{"formula": "monoclinic Bi2AsS2", "sg": "#12", "xc": "r²SCAN", "electron band mass [m₀]": 0.24}
{"formula": "hexagonal NbCoP2", "sg": "#194", "xc": "r²SCAN", "smallest principal value of the phonon-limited resistivity tensor at room temperature [μΩ-cm]": 13.58, "resistivity anisotropy ρ_max/ρ_min": 1.90, "electrical resistivity due to phonon scattering at 77 K, calculated with Ziman's formula and the r2SCAN functional [μΩ-cm]": 1.67, "phonon-limited (1/ρ)(dρ/dT) at room temperature from r2SCAN [% per K]": 0.41, "r2SCAN Drude scattering time τ at room temperature [fs]": 15.9, "intraband plasma energy at the r2SCAN level [eV]": 3.94}